First-principles data

| compound | system | functional | remark | distance from the attacked Se to the leaving Se [Å] | distance from the attacked Se to the molecule's Cl [Å] | distance from the molecule's Cl to the transferred H [Å] | distance from the leaving Se to the transferred H [Å] |
|---|---|---|---|---|---|---|---|
| amorphous GeSe2 | reaction Se-Se + HCl → Se-Cl + H-Se of one molecule with one Se-Se bond, at one 2.4 Å bond picked for a low transition state, with the attacked Se bonded to 1 Ge and 1 Se, and the leaving Se to 1 Ge and 1 Se at an angle of 94° to the bond, in the product | r2SCAN+rVV10 | a learned potential made the glass | 5.13 | 2.44 | 4.45 | 1.48 |